DFT results

| Compound | System | Functional | Remark | Result |
|---|---|---|---|---|
| the transition state of the gas-phase reaction HfCpCl3 + cyclo[NHSiH2NHSiH2] → Hf(NHSiH2NHSiH2(cyclo[CHCHCHCHCH]))Cl3 | singlet path; second reactant: a molecular model of a silazane ring of two Si; surface modeled: silicon nitride | ωB97X-D3(BJ) | another of the model's groups binds in the highest saddle, which may lie too low | unsigned imaginary frequency ν_i 90 cm^-1; length of the additional Hf-Si bond between the two reactants 2.92 angstrom; Mayer bond order of the additional Hf–Si bond between the two reactants 0.25; length of the additional Hf-H bond between the two reactants 2.17 angstrom; Mayer bond order of the additional Hf–H bond between the two reactants 0.24; length of the additional C-Si bond between the two reactants 2.50 angstrom |
| the transition state of the gas-phase abstraction Ru(cymene)(tmm) + OH → Ru(cyclo[C(CH(CH3)2)CHCHC(CH2)CHCH])(tmm) + H2O | doublet path; cymene: p-cymene, tmm: trimethylenemethane | ωB97X-D3(BJ) | - | unsigned imaginary frequency ν_i 1525 cm^-1; length of the additional Ru-O bond between the two reactants 2.15 angstrom; Mayer bond order of the additional Ru–O bond between the two reactants 0.45; net charge of the first reactant fragment from Hirshfeld population analysis 0.16 e; spin density summed over the first reactant's atoms 0.93 |
| activated complex of the gas-phase reaction in which SiH₄ silylates Rh(CH₂CHCH₂)(CO)₂ to yield Rh(SiH₃)(CO)₂ and CH₃CHCH₂ | step 1 of 2 along the singlet reaction coordinate | ωB97X-D3(BJ) | - | unsigned imaginary frequency ν_i 110 cm^-1; length of the additional Rh-H bond between the two reactants 1.82 angstrom; Mayer bond order of the additional Rh–H bond between the two reactants 0.27; net charge of the first reactant fragment from Hirshfeld population analysis 0.06 e |
| activated complex in the gas-phase abstraction reaction of NbBr₅ with atomic hydrogen that yields NbBr₄ and HBr | on the S = 1/2 spin surface | ωB97X-D3(BJ) | - | unsigned imaginary frequency ν_i 643 cm^-1; net charge of the first reactant fragment from Hirshfeld population analysis -0.01 e; spin density summed over the first reactant's atoms 0.26 |